DFT results

r2SCAN meta-GGA predicts that the (100) surface of Ta2MoSi2 in P4/mbm (13.1 Å film) has a work function Φ of 4.54 eV. r2SCAN+D3(BJ) gives the (100) surface plane of SrCa$_2$Cu$_9$ in C2/m, no. 12 (12.6 Å thick film) a work function Φ of 3.25 eV. BEEF-vdW gives the (110) surface of Zr5Se4 in I4/m (7.3 Å film) a work function Φ of 3.77 eV. DFT-LDA gives the (11-20) surface of MgTi2C in R3m (9.2 Å film) a work function Φ of 3.49 eV. DFT (PBEsol) predicts that the (11-20) surface of BaNiGe2 in R-3m (8.1 Å film) has a work function Φ of 3.23 eV. r2SCAN meta-GGA gives the (10$\bar{1}$0) surface plane of Ti$_6$GeSi$_2$ in P$\bar{6}$2m, no. 189 (11.9 Å thick film) a work function Φ of 3.99 eV. DFT (PBEsol) predicts that the (010) surface plane of La$_2$RhSn$_4$ in Amm2, no. 38 (4.6 Å thick film) has a work function Φ of 3.24 eV. HSE06 hybrid DFT predicts that the (110) surface plane of Y$_5$CuTe$_4$ in I4/m, no. 87 (13.4 Å thick film) has a work function Φ of 3.44 eV. r2SCAN meta-GGA predicts that the (11$\bar{2}$0) surface plane of Sc$_4$Ag$_2$ZnGa in R$\bar{3}$m, no. 166 (11.8 Å thick film) has a work function Φ of 3.85 eV. HSE12 predicts that the (110) surface plane of Nb$_4$Mo in I4/m, no. 87 (10.3 Å thick film) has a work function Φ of 3.69 eV. DFT (PBEsol) gives the (10$\bar{1}$0) surface plane of Ca$_2$Pd$_6$Sb$_3$ in P$\bar{6}$2m, no. 189 (13.2 Å thick film) a work function Φ of 3.94 eV. optPBE-vdW predicts that a (100) film of MoFePtNi (about 7 Å thick, with Cr for the outermost Fe) has a work function Φ of 4.75 eV. r2SCAN+rVV10 predicts that the (001) surface plane of TiSiGe in P2/c, no. 13 (8.4 Å thick film) has a work function Φ of 4.43 eV. HSE06 hybrid DFT gives a (001) film of Pd4Au5 (about 12 Å thick ({100} on the underlying cubic axes), with Zn for the outermost Au) (remark: doubtful) a work function Φ of 4.66 eV. DFT (PBEsol) gives the (11-20) surface of La2Ni3Ge in P-6m2 (6.1 Å film) a work function Φ of 3.51 eV. r2SCAN meta-GGA predicts that the (100) surface plane of MnCu$_4$S$_5$ in I$\bar{4}$, no. 82 (12.1 Å thick film) has a work function Φ of 5.94 eV. DFT (PBEsol) gives the (110) surface plane of NbPt$_4$Pd$_2$ in C2/m, no. 12 (10.7 Å thick film) a work function Φ of 5.17 eV. r2SCAN+SOC gives the (100) surface plane of NaPdTl$_2$F$_6$ in I4/mmm, no. 139 (5.9 Å thick film) a work function Φ of 5.40 eV. DFT-LDA gives the (110) surface plane of Ru$_2$AuAl$_3$ in P4/mmm, no. 123 (8.7 Å thick film) a work function Φ of 5.08 eV. v2-sregTM gives the (10-10) surface of WMoC in P-3m1 (7.9 Å film) a work function Φ of 3.92 eV. HSE06 hybrid DFT predicts that the (311) surface plane of atokite (Pd$_3$Sn) (3.6 Å thick film) (remark: doubtful) has a work function Φ of 4.76 eV. r2SCAN meta-GGA gives the (11$\bar{2}$0) surface plane of Ni$_2$AuSn$_4$ in R$\bar{3}$m, no. 166 (4.2 Å thick film) a work function Φ of 4.53 eV. TM gives the (101) surface plane of Mg$_5$Y in P4/mmm, no. 123 (13.3 Å thick film) a work function Φ of 3.60 eV. MS0 gives the (10$\bar{1}$0) surface plane of LaNiAl$_4$Ge$_2$ in R$\bar{3}$m, no. 166 (5.9 Å thick film) a work function Φ of 4.05 eV. DFT-LDA gives the (001) surface plane of La$_8$Al$_2$Ge in C2/m, no. 12 (13.4 Å thick film) a work function Φ of 2.96 eV. optB88-vdW predicts that the (11$\bar{2}$0) surface plane of LaIrAs$_2$ in R$\bar{3}$m, no. 166 (10.2 Å thick film) has a work function Φ of 3.95 eV. r2SCAN meta-GGA gives the (11$\bar{2}$0) surface plane of TiIrGe in P$\bar{6}$m2, no. 187 (8.5 Å thick film) a work function Φ of 4.57 eV. r2SCAN+SOC predicts that the (11$\bar{2}$0) surface plane of HfPo in P6$_3$/mmc, no. 194 (5.6 Å thick film) has a work function Φ of 3.58 eV. TM predicts that the (110) surface plane of Heusler TiPd$_2$Sn (9.0 Å thick film) has a work function Φ of 4.42 eV. AM05 predicts that the (100) surface plane of Ti$_2$PdNi$_2$ in P4/mbm, no. 127 (6.7 Å thick film) has a work function Φ of 3.42 eV. DFT (PBEsol) gives the (10$\bar{1}$0) surface plane of Mg$_3$RhAl$_3$Si$_2$ in P$\bar{6}$2m, no. 189 (11.6 Å thick film) a work function Φ of 3.94 eV. rVV10 predicts that a 2D sheet of NbGeTe$_4$ in Cmc2$_1$, no. 36 (1 monolayer) has a work function Φ of 4.61 eV.